CuFe5Se6 (No. 164), uniaxially strained by -3% along [11-20] / PBEsol / mean distance to the nearest neighbour 2.426 Å
Cu2GaSe4V (No. 82), at the lattice parameters of Cu2GaAlSe4 / PBEsol / mean distance to the nearest neighbour 2.395 Å / mean distance from the V site to its 4 nearest neighbours 2.413 Å
HfS2Se2Zr, two-dimensional crystal, under an in-plane biaxial strain of +1.5% / PBE / mean distance to the nearest neighbour 2.616 Å / height between the outermost atoms 3.192 Å / shortest distance from Zr to its first shell of neighbours 2.593 Å / longest distance from Zr to its first shell of neighbours 2.720 Å
tungsten(IV) telluride (WTe2), two-dimensional crystal, +4% in-plane uniaxial strain perpendicular to the shortest lattice vector, other dimensions fixed / PBE / mean distance to the nearest neighbour 2.760 Å / height between the outermost atoms 4.126 Å / shortest distance from Te to its first shell of neighbours 2.711 Å / longest distance from Te to its first shell of neighbours 2.907 Å